Formula & Space group & Case & Functional & Result \\
\hline
the transition state of the gas-phase insertion SiCl(CH3)3 + SiCl2 → CH3SiCl(CH3)SiCl2CH3 & - & singlet path & ωB97X-D3(BJ) & absolute frequency of the imaginary mode 344 1/cm; net Hirshfeld charge on the first reactant moiety 0.07 e \\
PdSrSi & P2$_1$3 & r2SCAN lattice parameters and atomic positions & r2SCAN + spin-orbit coupling & ρ₀λ figure of merit in the constant-mean-free-path approximation 41.3 ×10⁻¹⁶ Ω m² \\